Simulation summary

1. CuGaTeS [#24]: DFT-r2SCAN bulk modulus K 66 GPa
2. PaPtCu [P63/mmc]: DFT-r2SCAN interband contribution to ε_2 at 0.5 eV 29, interband contribution to ε_2 at 0.75 eV 34, interband contribution to ε_2 at 1 eV 39, interband contribution to ε_2 at 1.25 eV 38, interband contribution to ε_2 at 1.5 eV 28, interband contribution to ε_2 at 2 eV 19
3. Mg₂AlO₂(BO₃) [#55]: DFT-r2SCAN E_above_hull 3 meV atom⁻¹, cohesive energy per atom 6.07 eV/atom, density ρ 3.44 g cm⁻³
4. MgPdIn₄ [#63]: DFT-r2SCAN plasma frequency ω_p 4.92 eV, r.m.s. Fermi speed 8.86 ×10⁵ m/s, ρλ 19.1 ×10⁻¹⁶ Ω m², lowest free-carrier plasma energy 4.08 eV, maximum Drude plasma frequency 5.82 eV, product of bulk resistivity and mean free path (ρ_0λ) along the optimal axis 14.5 ×10⁻¹⁶ Ω m²
5. Nb₂IrPd [#123], 193Ir nuclear gamma resonance (NGR) spectrum: DFT-r2SCAN Ir isomer shift relative to Ir metal 1.21 mm/s
6. Rb₂CeNb₂O₇ [#63]: r2SCAN+U mean Bader atomic volume of rubidium 24.5 Å^3, mean Bader atomic volume of cerium 17.3 Å^3, mean Bader atomic volume of niobium 9.5 Å^3, mean Bader atomic volume of oxygen 13.7 Å^3
7. Y₃Sc₇Pt₄ [#12]: DFT-r2SCAN average QTAIM charge of Y 1.49 e, average QTAIM charge of Sc 1.12 e, average QTAIM charge of Pt -3.08 e
8. LaPtGa5 [P4/mmm]: DFT-r2SCAN nearest-neighbour Pt–Ga distance 2.60 angstrom, smallest gallium–gallium separation d_min 2.71 angstrom, nearest-neighbour La–Ga distance 3.10 angstrom
9. NiAsTe₄ [#10]: r2SCAN+rVV10 wavelength of the reflectance dip 600 nm, R_min at the reflectivity dip 49 %
10. Rb₆H₄S [#63]: r2SCAN+SOC hole-band spin splitting 0.00 meV, valence-band spin-splitting constant 0.00 eV Å, conduction-electron spin splitting 0.00 meV, coefficient α of the linear-in-k spin splitting in the conduction band 0.00 eV Å
11. C₁₈H₁₃FO₂ [#4]: r2SCAN+rVV10 2p-projected electron count per F site in the occupied bands 5.3, centroid of the occupied F 2p PDOS (E_VBM = 0) -6.66 eV
12. Pb₄MgTi₂WO₁₂ [#139]: DFT-r2SCAN electron effective mass m* 0.79 m_0
13. Ni3B7O13I [F-43c]: r2SCAN+U E_above_hull 0.0 meV atom⁻¹, density ρ 4.45 g cm⁻³, heat of formation with spin-orbit effects included -2.253 eV/atom
14. Li₂Ag₂MgF₆ [#12]: DFT-r2SCAN E_above_hull 41 meV atom⁻¹, cohesive energy per atom 4.03 eV/atom, density ρ 4.71 g cm⁻³
15. LaPt₄In [#216]: DFT-r2SCAN mean Bader atomic volume of lanthanum 18.9 Å^3, mean Bader atomic volume of platinum 19.2 Å^3, mean Bader atomic volume of indium 18.3 Å^3
16. Pb₂Cu₇(AsO₄)₆ [#2]: DFT-r2SCAN E_above_hull 0.0 meV atom⁻¹, cohesive energy per atom 4.20 eV/atom, density ρ 5.77 g cm⁻³, heat of formation with spin-orbit effects included -1.152 eV/atom
17. double perovskite Ca₂MgWO₆: DFT-r2SCAN V_zz(Ca) -2.12 ×10²¹ V/m², quadrupole asymmetry parameter for calcium 0.19, absolute value of the nuclear quadrupole coupling constant of calcium 2.09 MHz, highest pure quadrupole resonance frequency of calcium 0.446 MHz, V_zz(Mg) -0.27 ×10²¹ V/m², quadrupole asymmetry parameter for magnesium 0.43
18. Rb₂SrSn₂Te₄ [#12]: DFT-HSE06 calculated bandgap 1.08 eV
19. C₂₁H₁₄N₂O₂ [#2]: r2SCAN+rVV10 mean Bader atomic volume of carbon 10.5 Å^3, mean Bader atomic volume of hydrogen 6.1 Å^3, mean Bader atomic volume of oxygen 16.9 Å^3, mean Bader atomic volume of nitrogen 11.2 Å^3
20. ordered BaGe₀.₅Si₀.₅ [#38]: DFT-r2SCAN interband contribution to ε_2 at 0.5 eV 11, interband contribution to ε_2 at 0.75 eV 11, interband contribution to ε_2 at 1 eV 8.1, interband contribution to ε_2 at 1.25 eV 7.5, interband contribution to ε_2 at 1.5 eV 6.9, interband contribution to ε_2 at 2 eV 9.9
21. C₁₂H₁₃Br₂OP [#9]: r2SCAN+rVV10 energy offset between the first and second valence bands 0.00 eV
22. NH₄F·NH₃ [#29]: r2SCAN+rVV10 energy offset between the first and second valence bands 0.00 eV
23. La2RhIrAs2O2 [P-4m2]: DFT-HSE06 calculated band gap with SOC 0.00 eV
24. Pd₆SnBi₂ [#107]: DFT-r2SCAN N(E_F) including spin-orbit coupling 0.36 per eV per atom
25. Ti₅Sb₃S [#193]: DFT-r2SCAN N(E_F) including spin-orbit coupling 0.65 per eV per atom
26. Ca₃Al₂N₄ [#52]: DFT-HSE06 calculated E_g^dir 3.63 eV, calculated band gap with SOC 3.63 eV
27. KTe6 [C2/c]: r2SCAN+rVV10 plasma frequency ω_p 4.21 eV, r.m.s. Fermi speed 13.5 ×10⁵ m/s, ρλ 37.6 ×10⁻¹⁶ Ω m², lowest free-carrier plasma energy 0.25 eV, maximum Drude plasma frequency 7.27 eV, product of bulk resistivity and mean free path (ρ_0λ) along the optimal axis 12.6 ×10⁻¹⁶ Ω m²
28. Cu2RuO5 [C2/m], 99Ru Mössbauer spectrum: DFT-r2SCAN Ru isomer shift relative to Ru metal 0.36 mm/s, nuclear quadrupole coupling constant of ruthenium -0.25 mm/s, V_zz(Ru) -3.28 ×10²¹ V/m², quadrupole asymmetry parameter for ruthenium 0.66
29. PdAg₂Au₃ [#70]: DFT-r2SCAN unscreened free-carrier plasma energy ħω_p 6.61 eV, lowest principal unscreened plasma frequency 6.15 eV, −Re(ε)/Im(ε) at a wavelength of 633 nm 0.81, solar absorptance of an opaque sample 28 %, fraction of daylight transmitted by a 10-nm-thick film 38 %, width of the hyperbolic region 0.00 eV
30. La₈CoNi₂Rh [#10]: DFT-r2SCAN mean Bader atomic volume of lanthanum 30.6 Å^3, mean Bader atomic volume of cobalt 27.8 Å^3, mean Bader atomic volume of nickel 30.6 Å^3, mean Bader atomic volume of rhodium 35.4 Å^3
31. SrPt₂Cu₃ [#191]: DFT-r2SCAN N(E_F) including spin-orbit coupling 0.35 per eV per atom
32. LaY3Ga4 [P4/mmm]: DFT-r2SCAN real part of the dielectric function at 633 nm -3.7, ε″(633 nm) 30